Computed values

LDA gives wurtzite-type AlN with scandium substituted on 8.33% of the cation sites ((0001) film at +1% biaxial strain, one quasi-random Al44Sc4N48 cell, lowest unconstrained path found for polarization reversal in 48 formula units) (remark: not checked against measurements) an energy barrier for polarization reversal of 80.8 meV per formula unit. r2SCAN gives vacancy-compensated Ca-doped Pca2₁ ZrO₂, Ca on 3.12% of cation sites and vacancies on 1.56% of O sites ((001) film at 0% biaxial strain, one quasi-random Zr31CaO63 cell, lowest unconstrained path found for polarization reversal in 32 formula units) (remark: not checked against measurements) an energy barrier for polarization reversal of 28.3 meV per formula unit. HSE06 on r2SCAN+rVV10 geometries gives polar Pca2₁ HfO₂ with cation-site fractions of 6.25% La and 3.12% Mo (stress-free, one quasi-random Hf29La2MoO64 cell, uniform polarization reversal with the polar and spacer layers swapping roles) (remark: not checked against measurements; may be too low, as this method's own top may lie elsewhere; another path to the same state is lower) an energy barrier for polarization reversal of 34.0 meV per formula unit. LDA gives wurtzite GaN with Zn on 16.7% of the cation sites and Ta on 8.33% of the cation sites (stress-free, one quasi-random Ga36Zn8Ta4N48 cell, uniform polarization reversal through the layered hexagonal structure) (remark: not checked against measurements) an energy barrier for polarization reversal of 364.0 meV per formula unit, an energy offset of the reversed-polarization state from the starting state, without dopant migration of 1.2 meV per formula unit and a Psp (half the switching charge along c) of 133.9 μC cm⁻². HSE06 on r2SCAN+rVV10 geometries predicts that wurtzite GaN with Ca on 8.33% of the cation sites and Ge on 8.33% of the cation sites (stress-free, one quasi-random Ga40Ca4Ge4N48 cell, uniform polarization reversal through the layered hexagonal structure) (remark: not checked against measurements) has an energy barrier for polarization reversal of 430.1 meV per formula unit. r2SCAN+rVV10 predicts that polar o-phase HfO₂:Ce (12.5% of cations) with the Ce atoms clustered on neighbouring sites (stress-free, Hf28Ce4O64 cell, lowest unconstrained path found for polarization reversal in 32 formula units) (remark: not checked against measurements; its saddle is one of uniform reversal) has an energy barrier for polarization reversal of 55.6 meV per formula unit. HSE06 on r2SCAN+rVV10 geometries gives wurtzite-structure Al₀.₆₇Sc₀.₃₃N with 6.25% cation-site occupancy by titanium and 2.08% charge-compensating metal-site vacancies (stress-free, one quasi-random Al28Sc16Ti3N48 cell, uniform polarization reversal through the layered hexagonal structure) (remark: not checked against measurements) an energy barrier for polarization reversal of 41.3 meV per formula unit. HSE06 on r2SCAN+rVV10 geometries gives polar o-Hf₀.₅Zr₀.₅O₂ with 6.25% of the cations replaced by Ti ((111) film at -1% biaxial strain, one quasi-random Hf15Zr15Ti2O64 cell, uniform polarization reversal through the tetragonal structure) (remark: not checked against measurements) an energy barrier for polarization reversal of 50.7 meV per formula unit.